First-principles data

compound, space group, method, remark, magnetic moment [μB per atom]
Fe₃CoPtNi₇, "Pmm2, orthorhombic", vdW-DF-cx, -, 1.25
Mn₂AgSnTe₄, "I4̄2m, tetragonal", r²SCAN, doubtful, 0.00